Bi₂FeGaO₆ in R3 | r2SCAN+U | maximum longitudinal piezoelectric stress coefficient 5.23 C m⁻² | maximum longitudinal piezoelectric coefficient d33 143.3 pC/N | largest shear component of the piezoelectric tensor dij 281.3 pC/N | hydrostatic piezoelectric coefficient dh 28.8 pC/N | minimum principal piezoelectric strain coefficient for a field along the polar axis 5.5 pC/N | largest transverse piezoelectric stress coefficient e31,f of a film clamped in plane 7.89 C m⁻²
TlYTe₄ in P4/nbm, start: r²SCAN, carriers: electrons | G0W0 from r2SCAN | G0W0 electron effective mass along the lightest direction 0.25 m₀ | largest principal electron effective mass (G₀W₀) 0.99 m₀ | assured electron DOS mass mde from one-shot GW 1.07 m₀ | G0W0 Fermi surface complexity factor for electrons 5.9 | assured electron complexity factor (G0W0) 5.9